Task: estimate the r2SCAN result for ordered AuGaSe0.5S1.5 (C2).
Answer: me* 0.24 m_e

Task: estimate the r2SCAN result for HfZr2Ni4Bi2Sb2 (I-42m).
Answer: me* 0.44 m_e

Q: What does r²SCAN+rVV10 give for C4H4Ag2O4S (P21/c)?
A: The me* is 2.30 m_e.

Q: What does r²SCAN+U give for PbMn2SnO8 (Cmmm)?
A: The me* is 0.40 m_e.